First-principles data

[PBEsol] MgHg2(001) [C2/m, monoclinic], 13.5 Å slab: DOS within ~0.2 eV of E_F = 0.358 states/eV per atom